First-principles data

| crystal | symmetry | theory | volume [Å³ per atom] |
|---|---|---|---|
| calcium disulfate | P2_1, no. 4 | DFT (PBE) | 17.7 |